Simulation summary

Q: What does PET-OMAD-S (machine-learned potential) give for Zn4PbTe5 [Imm2, No. 44]?
A: The compression modulus is 40 GPa.

Task: estimate the PET-MAD-S 1.6 (machine-learned potential) result for WVTi2N2 [P4mm, No. 99].
Answer: compression modulus 161 GPa

Q: What does WC give for CdK2Cl2Br2 [I4/mmm, No. 139]?
A: The compression modulus is 20 GPa.

Q: What does PET-OMAD-S (machine-learned potential) give for V2Nb2TiN5 [P3m1, No. 156]?
A: The compression modulus is 293 GPa.

Task: estimate the PET-OMat-S (machine-learned potential) result for CuAu4Si [P4/mmm, No. 123].
Answer: compression modulus 105 GPa

Q: What does PBEsol give for ordered In0.25Al0.75Bi [P3m1, No. 156]?
A: The compression modulus is 41 GPa.

Task: estimate the PBEsol result for Ag2BaS2 [I41/amd, No. 141].
Answer: compression modulus 39 GPa

Q: What does MACE-MPA-0 (machine-learned potential) give for Cu2MgPd3 [P-3m1, No. 164]?
A: The compression modulus is 122 GPa.